atomic H adsorbed on Ru(10-15) precovered with 0.6 cymene per nm², 1.69 nm² cell, cymene: p-cymene
functional: rev-vdW-DF2
remark: the search may have missed a lower arrangement of the layer
shortest H-Ru distance (adsorbate H, surface Ru): 1.82 angstrom